First-principles data

Compound	Space group	System	Functional	Debye temperature from elastic constants [K]
BaBi2	P21/m, no. 11	-	PBEsol	146.5
PbZn2O3	Immm, no. 71	-	r2SCAN	347.6
B2Al3AsSb4	Cm, no. 8	-	PET-OMat-S+D3(BJ) (machine-learned potential)	323.0
ScAuGa	P-62m, no. 189	-	PET-OMAD-S (machine-learned potential)	284.1
CdMg7S6Se2	P3m1, no. 156	-	PBEsol	289.7
PtAuPb2	P-3m1, no. 164	-	LDA	152.2
Mg2HgZnS4	R3m, no. 160	-	PBEsol	258.6
LuNbN2	P63/mmc	-	r2SCAN	609.2
NbAu	P4/mmm, no. 123	-	HSE06	308.2
Ba2Ir2Al7Cd	P2/m	-	PBEsol	272.5
Ba2HfOS3	Immm, no. 71	-	r2SCAN	305.2
Li2Ga2SiS6	Cc	on the lattice of Li2In2SiS6	HSE06	322.0